Task: estimate the LDA result for the (1 1 0) surface of CrFeCoZn (F4̄3m) (6.1 Å thin film).
Answer: net magnetic moment μ 1.4 μB/atom

Task: estimate the PBEsol result for ordered Ba₀.₅Sr₀.₅Zr₀.₅Ti₀.₅O₃ (Pmmm).
Answer: formation enthalpy -3.3 eV per atom

Q: What does PBEsol give for the (010) surface of CoNiSi2 (Pmc21) (11.5 Å film)?
A: The average nearest-neighbour interatomic distance is 2.235 Å, the distance between the top and bottom atomic planes of the slab is 10.54 Å and the shortest interatomic distance is 2.190 Å.

Task: estimate the LDA result for the (0 0 1) surface of ZrSi2-type HfGe₂ (7.4 Å thin film).
Answer: average nearest-neighbour interatomic distance 2.601 Å, distance between the top and bottom atomic planes of the slab 5.774 Å and shortest interatomic distance 2.515 Å

Task: estimate the PBE result for the (001) surface of Pd2TeS3 (P21) (12.4 Å film) (remark: doubtful: the cells may differ in a second way, such as a distortion that only some of them made, so their differences needn't come from the stated change).
Answer: electron work function 4.7 eV

Task: estimate the PBE+D3(BJ) result for a sheet of MoSTe (P-3m1) (2 layers).
Answer: electron affinity (EA) 5.0 eV

Q: What does PBEsol give for the (1 1 0) surface of monoclinic Cr₃Te₄ (7.5 Å thin film)?
A: The average nearest-neighbour interatomic distance is 2.632 Å, the distance between the top and bottom atomic planes of the slab is 6.289 Å and the shortest interatomic distance is 2.593 Å.

Task: estimate the PBE result for zinc-blende SiGe (F-43m) (remark: doubtful: it includes the strain energy of another functional's geometry).
Answer: mixing energy relative to Si and Ge in the Fd3̄m structure 24.82 meV per atom